Ti5Mo3(110) surface (space group P4/mmm), 4.5 Å film
functional: r2SCAN
work function φ: 4.51 eV

antifluorite lithium oxide(110) surface, 11.3 Å film
functional: r2SCAN
calculated smallest valence-to-conduction band gap at the same k-point: 3.969 eV

ScIn2CrO6 (space group R3)
functional: r²SCAN+rVV10
calculated max. energy gap near E_F: 1.856 eV
calculated HOMO-LUMO gap: 1.856 eV

Sr6AsPSb2 (space group Pmm2)
functional: PBEsol+D3
reciprocal of the direction-averaged inverse hole effective mass: 0.716 m_e
maximum zone-centre vibrational frequency of the computational cell: 235.7 1/cm

SrSnS2(100) surface (space group Pmn2_1), 6.2 Å film
functional: HLE17
work function φ: 4.08 eV

Ta3Te2 (space group I4/mmm), two-dimensional crystal, 2 layers
functional: LDA
remark: doubtful
work function φ: 3.92 eV

CdZrF6 (space group Fm-3m), (001) surface, 4.2 Å film
functional: GAM
ionization potential (IP): 9.08 eV

CsK2I3 (space group I4/mmm)
functional: PBEsol
volume per atom: 47.9 Å3/atom

PtIn2 (space group Fm-3m)
functional: SCAN
density of states within about 0.4 eV of the Fermi energy: 0.414 states/eV per atom

Fe3Ir (space group R-3m)
functional: r2SCAN
a: 8.215 angstrom
length of lattice vector c: 2.635 angstrom

NbMn4P2(100) surface (space group P4_2/mnm), 16.7 Å film
functional: PBEsol
remark: doubtful
work function φ: 4.21 eV

HfPdSi2 (space group Pmc2_1)
functional: PET-OMAD-S (machine-learned potential)
volume per atom: 15.9 Å3/atom